Simulation summary

## N absorbed interstitially just under the (111) surface of Rh, least tightly bound of 6 adsorbed N per cell (10.6 per nm²), incorporated at its most favorable site 2.15 to 4.3 Å into the slab, with the others kept on the surface
rev-vdW-DF2 results
vibrational frequency of N in the fixed host (lowest of three modes): 438 cm⁻¹
vibrational frequency of N in the fixed host (middle of three modes): 476 cm⁻¹
vibrational frequency of N in the fixed host (highest of three modes): 499 cm⁻¹

## the transition state for diffusion of N into the ferromagnetic Co(0001) surface, 2.1 N atoms/nm², between its most stable site up to 2.15 Å deep and that 2.15 to 4.3 Å deep
rev-vdW-DF2 results
vibrational frequency of N in the fixed host (lower of two modes across the path): 752 cm⁻¹
vibrational frequency of N in the fixed host (higher of two modes across the path): 753 cm⁻¹

## excess nitrogen atom in a-Ta36Si14N50, in one cell, at the most stable site, with nearby atoms Si 1.74, Si 1.79, Ta 2.16, Ta 2.18 Å away
r2SCAN results
remark: a learned potential made the glass
vibrational frequency of N in the fixed host (lowest of three modes): 569 cm⁻¹
vibrational frequency of N in the fixed host (middle of three modes): 657 cm⁻¹
vibrational frequency of N in the fixed host (highest of three modes): 728 cm⁻¹

## excess nitrogen atom in a-Ru50Ta50, in one cell, at the most stable site, with nearby atoms Ta 2.09, Ta 2.12, Ta 2.13, Ta 2.15, Ru 2.16, Ru 2.40 Å away
r2SCAN results
remark: a learned potential made the glass
vibrational frequency of N in the fixed host (lowest of three modes): 370 cm⁻¹
vibrational frequency of N in the fixed host (middle of three modes): 500 cm⁻¹
vibrational frequency of N in the fixed host (highest of three modes): 604 cm⁻¹

## atomic N on the Cu(111) surface, 2.0 N atoms/nm², most stable site
rev-vdW-DF2 results
vibrational frequency of N in the fixed host (lowest of three modes): 448 cm⁻¹
vibrational frequency of N in the fixed host (middle of three modes): 453 cm⁻¹
vibrational frequency of N in the fixed host (highest of three modes): 476 cm⁻¹

## transition state for diffusion of N into the Si-terminated tetragonal MoSi2(112) surface, end states: most stable surface site and most stable subsurface site down to 2.15 Å, moving atom: the most weakly adsorbed of 4 N per cell (4.8 nm⁻²), others remain adsorbed
rev-vdW-DF2 results
vibrational frequency of N in the fixed host (lower of two modes across the path): 299 cm⁻¹
vibrational frequency of N in the fixed host (higher of two modes across the path): 850 cm⁻¹

## excess nitrogen atom in a-WSi2, in one cell, at the highest saddle of the easiest endless path, with nearby atoms Si 1.79, Si 1.85, Si 1.99, W 2.35 Å away
r2SCAN results
remark: a learned potential made the glass; no mode is imaginary here, as the unstable one also moves the host
vibrational frequency of N in the fixed host (lowest of three modes): 248 cm⁻¹
vibrational frequency of N in the fixed host (middle of three modes): 478 cm⁻¹
vibrational frequency of N in the fixed host (highest of three modes): 602 cm⁻¹

## atomic N on the W(110) surface, 1.8 N atoms/nm², most stable site
rev-vdW-DF2 results
vibrational frequency of N in the fixed host (lowest of three modes): 268 cm⁻¹
vibrational frequency of N in the fixed host (middle of three modes): 483 cm⁻¹
vibrational frequency of N in the fixed host (highest of three modes): 573 cm⁻¹

## interstitial N atom in the subsurface layers of the Al/Sc-terminated Al3Sc(111) slab, least tightly bound of 4 adsorbed N per cell (4.6 per nm²), incorporated at its most favorable site 2.15 to 4.3 Å into the slab, with the others kept on the surface
rev-vdW-DF2 results
vibrational frequency of N in the fixed host (lowest of three modes): 402 cm⁻¹
vibrational frequency of N in the fixed host (middle of three modes): 415 cm⁻¹
vibrational frequency of N in the fixed host (highest of three modes): 501 cm⁻¹

## excess nitrogen atom in a-Ta4N5, in one cell, at the most stable site, with nearby atoms Ta 1.98, Ta 2.04, Ta 2.26, Ta 2.27, Ta 2.33 Å away
r2SCAN results
remark: a learned potential made the glass
vibrational frequency of N in the fixed host (lowest of three modes): 389 cm⁻¹
vibrational frequency of N in the fixed host (middle of three modes): 527 cm⁻¹
vibrational frequency of N in the fixed host (highest of three modes): 800 cm⁻¹

## N adatom on the mixed Al/Ni-terminated NiAl(110) surface, lowest-energy site at a coverage of 1.4 N/nm²
rev-vdW-DF2 results
vibrational frequency of N in the fixed host (lowest of three modes): 262 cm⁻¹
vibrational frequency of N in the fixed host (middle of three modes): 469 cm⁻¹
vibrational frequency of N in the fixed host (highest of three modes): 646 cm⁻¹

## transition state for N diffusion into Mo(110), end states: most stable surface site and most stable subsurface site down to 2.15 Å, moving atom: the most weakly adsorbed of 3 N per cell (5.3 nm⁻²), others remain adsorbed
rev-vdW-DF2 results
vibrational frequency of N in the fixed host (lower of two modes across the path): 417 cm⁻¹
vibrational frequency of N in the fixed host (higher of two modes across the path): 670 cm⁻¹

## subsurface interstitial N under the Si-terminated tetragonal WSi2(112) surface, 1.2 N atoms/nm², most stable site 2.15 to 4.3 Å deep
rev-vdW-DF2 results
vibrational frequency of N in the fixed host (lowest of three modes): 469 cm⁻¹
vibrational frequency of N in the fixed host (middle of three modes): 614 cm⁻¹
vibrational frequency of N in the fixed host (highest of three modes): 737 cm⁻¹

## interstitial N atom beneath the RuAl(100) surface with Al termination, N adlayer at 9.8 at./nm² (7 at./cell), most weakly held atom buried at its energetically preferred site no more than 2.15 Å down, rest of the layer still on the surface
rev-vdW-DF2 results
vibrational frequency of N in the fixed host (lowest of three modes): 487 cm⁻¹
vibrational frequency of N in the fixed host (middle of three modes): 534 cm⁻¹
vibrational frequency of N in the fixed host (highest of three modes): 647 cm⁻¹

## the transition state for diffusion of N into the Ni/Si-terminated NiSi(111) surface, axes b < a < c, 1.3 N atoms/nm², between its most stable site up to 2.15 Å deep and that 2.15 to 4.3 Å deep
rev-vdW-DF2 results
remark: a whole plane shifted sideways, so it may depend on the slab's size
vibrational frequency of N in the fixed host (lower of two modes across the path): 520 cm⁻¹
vibrational frequency of N in the fixed host (higher of two modes across the path): 659 cm⁻¹

## transition state for N diffusion into Ir(111), 1.7 N/nm², most stable subsurface site at depth ≤ 2.15 Å ↔ most stable site at depth 2.15–4.3 Å
rev-vdW-DF2 results
vibrational frequency of N in the fixed host (lower of two modes across the path): 814 cm⁻¹
vibrational frequency of N in the fixed host (higher of two modes across the path): 859 cm⁻¹

## Al-terminated Al3Ta(110) with N at the transition state for inward diffusion, 1.4 nitrogen atoms nm⁻², on the path linking the energetically preferred surface and subsurface (to 2.15 Å depth) positions
rev-vdW-DF2 results
vibrational frequency of N in the fixed host (lower of two modes across the path): 546 cm⁻¹
vibrational frequency of N in the fixed host (higher of two modes across the path): 689 cm⁻¹

## excess nitrogen atom in a-TiSi, in one cell, at the highest saddle of the easiest endless path, with nearby atoms Si 1.81, Si 1.89, Ti 2.03, Ti 2.07, Ti 2.24 Å away
r2SCAN results
remark: a learned potential made the glass; no mode is imaginary here, as the unstable one also moves the host
vibrational frequency of N in the fixed host (lowest of three modes): 209 cm⁻¹
vibrational frequency of N in the fixed host (middle of three modes): 434 cm⁻¹
vibrational frequency of N in the fixed host (highest of three modes): 604 cm⁻¹